With hybrid DFT (HSE06), we obtain for ordered Ga₀.₂Al₀.₈Sb (R3m) a theoretical band gap Eg of 1.37 eV. When Ga0.2Al0.8Sb (alloy, F-43m) is measured, the band gap is 1.49 eV (300 K, cast ingot, p-type 8.6e17 to 2.8e18 cm-3, optical). Calculations on Ti₂CN (R-3m) with DFT (r2SCAN) yield a r2SCAN resistivity of a square wire of width 8 nm at 300 K, including any spin-orbit correction of 24.1 μΩ cm, an electron transport relaxation time τtr at 300 K (Drude model, r2SCAN, incl. any SOC correction) of 9.4 fs, an electrical resistivity due to phonon scattering at 77 K in the Ziman approximation, using r2SCAN with any correction for spin-orbit interaction of 0.59 μΩ cm, a r2SCAN plasma energy including any spin-orbit correction of 6.33 eV, a phonon-limited TCR at 300 K (r2SCAN, including any SOC correction) of 0.498 % per K and a resistivity anisotropy ρ_max/ρ_min (r2SCAN, with any spin-orbit correction) of 1.06. Calculations on GdTeBr (Pmmn) with DFT (r2SCAN) yield a net magnetic moment μ of 0.00 μB/atom. With ensemble Monte Carlo (on r²SCAN's valleys corrected by HSE06), we obtain for AlMg₂CuTe₄ (I-42m) a drop in electron drift velocity from its peak to its value at twice the peak field of 13 %, a peak electron drift velocity of 1.03 10⁷ cm/s, a field strength at which the electron drift velocity rises to 90% of its maximum of 19 kV/cm, a Monte Carlo electron mobility along the field of 770 cm²/(V s), an electron ⟨E⟩ at 20 kV/cm of 0.086 eV and an average electron transit velocity for the first 50 nm traveled in a 20 kV/cm field of 0.87 10⁷ cm/s. Calculations on Al₂BeSiN₄ (Pc) with DFT (r2SCAN) yield a clamped-ion permittivity ε∞ computed with the r2SCAN functional of 4.23. With r²SCAN+rVV10, we obtain for Cu2InTe3 (Cc) a shear modulus μ of 17 GPa and a Young modulus of 47 GPa. With r²SCAN+rVV10, we obtain for ordered GaSb₀.₇₅P₀.₂₅ (P-43m) a bulk modulus B of 62 GPa. With DFT (r2SCAN), we obtain for MoTi₅N₆ (1 0 -1) (C2/m) a work function φ of 2.91 eV. With DFT (r2SCAN), we obtain for Ca2ScRuO6 (P21/c) a lowest optical phonon frequency of 116 cm⁻¹. With DFT (r2SCAN), we obtain for the (100) surface of Mg2Cd3TeS4 (I-4m2) a surface formation energy of 0.46 J m-2. Calculations on β-NaFeO2-type ZnGeN₂ (3 2 0) with DFT (r2SCAN) (remark: may be polar) yield a surface formation energy of 1.99 J m-2. Calculations on Ti2GeO6 (P42/mnm) with DFT (r2SCAN) yield a net magnetic moment μ of 0.00 μB/atom. With evGW0, we obtain for AlGaAsP (R3m) a theoretical band gap Eg of 2.23 eV. With r²SCAN+rVV10, we obtain for GaSb₂Te (P4/mmm) a net magnetic moment μ of 0.00 μB/atom. With Boltzmann equation in the hybrid HSE06, we obtain for La4AuTe3 (Pm-3m) (temperature: 300) (remark: without scattering by electrons; metallic, and in good metals electrons carry most of the heat; the lattice part leaves out scattering by electrons, so may be too high) a directionally averaged HSE06 κL at 300 K of 7.89 W m⁻¹ K⁻¹, a min. principal κL (300 K, BTE, HSE06) of 7.89 W m⁻¹ K⁻¹ and an anisotropy factor κ_lat(max)/κ_lat(min) at T = 300 K from the BTE with the HSE06 hybrid functional of 1.00. Calculations on Cd₄RbAs₃ (R-3m) with r²SCAN with spin-orbit coupling yield a signed inversion gap at the r2SCAN level (positive if normal, negative if inverted) of -0.21 eV. With DFT (r2SCAN), we obtain for Ba2Cd6Sn3 (P-62m) a volume per atom of 28.8 A^3/atom. With DFT (r2SCAN), we obtain for TiSi₂O₆ (0 0 1) (C2) a surface formation energy of 0.58 J m-2. Calculations on ordered Ga₀.₁₂₅Al₀.₈₇₅N (Cm) with DFT (r2SCAN) yield a κ_lat along the a axis at 300 K from the phonon Boltzmann equation in r2SCAN of 124.89 W m⁻¹ K⁻¹, a phonon thermal conductivity along b at 300 K from r²SCAN Boltzmann transport calculations of 147.19 W m⁻¹ K⁻¹, a c-axis lattice thermal conductivity at 300 K from the Boltzmann transport equation with r2SCAN of 137.54 W m⁻¹ K⁻¹, a r2SCAN BTE mean free path Λ50 at 50% thermal conductivity accumulation at 300 K of 656.7 nm, an average lattice thermal conductivity κL at 300 K without isotope scattering (Boltzmann transport equation, r2SCAN) of 142.86 W m⁻¹ K⁻¹ and a r2SCAN BTE 4ph share of heat-carrying phonon scattering at T = 300 K of 2.0 %. Calculations on Y₃Te₃S (I4₁32) with r²SCAN, from the optical spectrum yield an ωp,intra of 2.40 eV. Calculations on double perovskite MoNiBa₂O₆ (3 3 1) with r²SCAN+U (remark: may be polar) yield a surface formation energy of 1.17 J m-2. Calculations on AgOF (P2₁/c) (carriers: holes) with HSE06 with spin-orbit coupling where it matters, at 300 K yield a hole density-of-states effective mass (HSE06) of 1.64 m_0. Calculations on Nb₂Ba₄O₉ (P6₃/m) with r²SCANh (remark: without LO-TO splitting) yield a highest Γ-point phonon frequency of 808 cm⁻¹. Calculations on SnGe2Si (I-42d) with hybrid DFT (HSE06) yield a theoretical band gap Eg of 0.96 eV. With hybrid DFT (HSE06), we obtain for FeSb₂O₆ (P4₂/mnm) a formation energy of -1.49 eV per atom. Calculations on Al₂MgGeN₄ (Pmn2₁) with DFT (r2SCAN) yield a density ρ of 3.89 g cm⁻³, an energy relative to competing phases of 5 meV atom⁻¹ and a cohesion energy of 5.17 eV per atom. With DFT (r2SCAN), we obtain for rhombohedral MoB₂ (10-11) a surface formation energy of 2.86 J m-2. With DFT (r2SCAN), we obtain for Ni3Sn-type La3Al (P63/mmc) a volume per atom of 30.9 A^3/atom. Calculations on Al₄Co₅Si (P4/mmm) with DFT (r2SCAN) yield a formation energy of -0.52 eV per atom. With DFT (r2SCAN), we obtain for the (110) surface of orthorhombic PtSi (Pnma) a work function φ of 4.81 eV. Measurements on PtSi (Pnma) find a work function of 5.4 eV (300 K). Calculations on bronze-phase TiO₂ with r²SCANh yield a theoretical minimum direct energy gap of 4.32 eV, a density ρ of 3.75 g cm⁻³ and an energy relative to competing phases of -153 meV atom⁻¹. As measured, it has a density of 3.73 g/cm³ (TiO2(B), monoclinic). As measured, TiO2 (anatase, I41/amd) has a smallest direct gap of 3.5 eV. Calculations on MgCd3S4 (Pmn21) with hybrid DFT (HSE06) yield a formation energy of -0.98 eV per atom.